{"formula": "beta-carborundum", "case": "Si-site Cu, -1 charge state with 2 unpaired e⁻", "xc": "DFT-PBEsol", "remark": "rough, as its electronic state depends on the k-points", "d_Cu–C (3 nearest C) [Å]": 2.00, "distance between Cu and its 4th closest C neighbour [Å]": 2.01}